AgRbS [P63/mmc]; PET-OMAD-S (machine-learned potential); single-crystal elastic constant C44 16.01 GPa; Poisson's ratio (Voigt–Reuss–Hill average) 0.266; longitudinal wave speed c_L in a polycrystal 3.617 km/s; v_t (polycrystal) 2.044 km/s; Debye temperature Θ_D from the average sound velocity 228.3 K
Ga2ZnMgSr [I-4m2]; LDA (VWN); DOS near E_F (about ±0.2 eV) 0.404 states/eV per atom